Simulation summary

According to LAK on r2SCAN geometries, an In atom (bonded to 5 O at 2.05 to 2.33 Å) in a-InGaZnO₄ (low density, 5.24 g/cc) (defect-free, quenched sample 1) (remark: such values missed their lab check, which had only other elements; a learned potential made the glass) has a quadrupole coupling C_Q of ¹¹⁵In of 272 MHz.